Task: estimate the DFT (r2SCAN) result for hexagonal Al2SeS in P-6m2.
Answer: directional harmonic mean hole mass ⟨1/m_h*⟩⁻¹ 0.544 m_e

Q: What does DFT (PBEsol) give for tetragonal Hf2CaBaO6 in P4/mmm (at the lattice parameters of BaSrHf2O6) (remark: doubtful)?
A: The directional harmonic mean hole mass ⟨1/m_h*⟩⁻¹ is 1.281 m_e.

Q: What does DFT (PBEsol) give for trigonal ScYO3 in P3m1 (at the lattice parameters of LaScO3)?
A: The directional harmonic mean hole mass ⟨1/m_h*⟩⁻¹ is 1.035 m_e.

Task: estimate the DFT (PBEsol) result for trigonal AlGa2N3 in P3m1 (P = 12 GPa).
Answer: directional harmonic mean hole mass ⟨1/m_h*⟩⁻¹ 0.652 m_e